Calculated properties

compound; functional; remark; result
LaSc0.25Lu0.75O3/LaAl0.25In0.75O3 on LaSc0.25Lu0.75O3(001); a dielectric-dependent hybrid with spin–orbit coupling; this method failed a lab check: barrier for electrons; electron barrier from the first layer into the second -1.477 eV
InGaAs2(100) (P-4m2) [zincblende (110)] on an InAs(110) (F-43m) substrate; r2SCAN+rVV10; -; "work of separation 1.46 J/m²; shortest distance across 2.47 Å; interface dipole 0.19 eV"
Si in Pt at 450 K; DFT-r2SCAN; -; "segregation energy at the deepest site -1.515 eV; volume added per dissolved atom -2.887 Å³"
film of a-Hf0.9Sc0.1O1.95 on 4H-SiC; r2SCAN with hybrid band edges; a learned potential made the glass; hole barrier 2.072 eV
TiGe2(111) (Fddd) on a SnSe(111) (Cmcm) substrate; r2SCAN+rVV10; this method failed a lab check: work of separation; work of separation 0.74 J/m²
LaAlO3(11-20) (R-3c)/AlSb(110) (F-43m) heterointerface; r2SCAN+rVV10 with HSE06 band edges; -; "valence offset (film less substrate) -3.73 eV; conduction offset (film less substrate) -0.04 eV"
Nb3Rh on top of GaP(110); DFT-r2SCAN; -; interface energy 0.52 J/m²
film of a-Zr0.9Er0.1O1.95 on 4H-SiC; dielectric-dependent PBE0; "a learned potential made the glass; 4f levels left out"; theoretical insulator gap 5.545 eV
Pnma Ni2Si(101) on Pm-3m TiTc(111); r2SCAN+rVV10; -; "work of separation 4.57 J/m²; shortest distance across 2.35 Å; contact potential 0.29 eV"
film of a-La0.6Ta0.4O1.9 on GaN; r2SCAN with hybrid band edges; "a learned potential made the glass; this method failed a lab check: barrier for electrons"; electron barrier 1.873 eV
TiAl on ZnS(110); DFT-r2SCAN; -; interface energy 0.21 J/m²
film of a-Sn0.6Zn0.4O1.6 on Si; DFT-r2SCAN; "a learned potential made the glass; this method failed its lab check"; "insulator density 5.931 g/cm³; insulator's optical permittivity 4.108"